DFT results

a single Al adatom on Al(111) with Mo in a quarter of its top layer by GGA-PBEsol (remark: the added element's arrangement is assumed) → d_min(adatom–Al) at the saddle point of the lowest-energy hopping path 2.70 Å, saddle-point height over the outermost atom of the clean surface, lowest-energy hopping path 2.06 Å, QTAIM (Bader) charge at the saddle point of the lowest-barrier hop 0.09 e, adatom spin moment magnitude (Hirshfeld) at the lowest-barrier hopping saddle point 0.00 Bohr magnetons